Calculated properties

When BaSiO3 (P212121) is measured, the formation enthalpy is -1623.6 kJ/mol (298 K). With r2SCAN meta-GGA, we obtain for orthorhombic BaSiO3 (space group P212121) a formation energy of -3.23 eV/atom.

With HSE06 hybrid DFT, we obtain for ZnHf(BO3)2 (space group R-3) a formation energy of -2.64 eV/atom.

With r2SCAN meta-GGA, we obtain for orthorhombic Li4CaZn (space group Cmmm) a formation energy of -0.04 eV/atom.

Calculations on orthorhombic GeSi2 (space group Pbam) with r²SCAN+rVV10 yield a formation energy of 0.04 eV/atom.

With r²SCAN+rVV10, we obtain for hexagonal Mg2CoGa (space group P63/mmc) a formation energy of -0.02 eV/atom.

Calculations on ScNbMnAl3 (space group P63mc) with r2SCAN meta-GGA yield a formation energy of -0.41 eV/atom.

Calculations on triclinic NaZn5V5O17(SO4) (space group P1) with r²SCANh yield a formation energy of -2.15 eV/atom.

Calculations on monoclinic Pt4Bi3Sb5 (space group Pm) with r2SCAN meta-GGA yield a formation energy of -0.42 eV/atom.

With r2SCAN meta-GGA, we obtain for trigonal Na2IrN (space group P3121) a formation energy of -0.16 eV/atom.

Calculations on BaSc31S32 (space group P4mm) with r2SCAN meta-GGA yield a formation energy of -2.08 eV/atom.

With r2SCAN meta-GGA, we obtain for cubic Ca4Ir7As6 (space group Im-3m) a formation energy of -0.75 eV/atom.

Calculations on BiSbO3 (space group Imma) with r2SCAN meta-GGA yield a formation energy of -1.34 eV/atom.

With r²SCAN+D4, we obtain for zavaritskite (BiOF) (space group P4/nmm) a formation energy of -1.99 eV/atom.

Calculations on monoclinic NiIrAs2Se2 (space group P21) with r2SCAN meta-GGA yield a formation energy of -0.43 eV/atom.

Calculations on KBa4Sb3 (space group Pnma) with r²SCAN+rVV10 yield a formation energy of -1.17 eV/atom.

Calculations on hexagonal FeBe2 (space group P63/mmc) with r2SCAN meta-GGA yield a formation energy of -0.23 eV/atom.

Calculations on monoclinic RaPdSi (space group P21/c) with r2SCAN meta-GGA yield a formation energy of -0.66 eV/atom.

With DFT (PBEsol), we obtain for hexagonal Hf3Sn2B4 (space group P-6m2) a formation energy of -0.79 eV/atom.

Calculations on tetragonal ordered KGa0.5Al0.5Se2 (space group I-42m) with HSE06 hybrid DFT yield a formation energy of -1.16 eV/atom.

Calculations on orthorhombic Be3TeSe2 (space group Imm2) with r²SCAN+rVV10 yield a formation energy of -0.75 eV/atom.

With HSE06 hybrid DFT, we obtain for orthorhombic Li2MgSiS4 (space group Pnma) a formation energy of -1.27 eV/atom.

With r²SCAN+rVV10, we obtain for GaVI2Br (space group Cmcm) a formation energy of -0.71 eV/atom.

With r2SCAN meta-GGA, we obtain for BaW4B4 (space group C2/m) a formation energy of -0.15 eV/atom.

With r²SCAN+U, we obtain for rhombohedral MgNiO2 (space group R-3m) a formation energy of -2.14 eV/atom.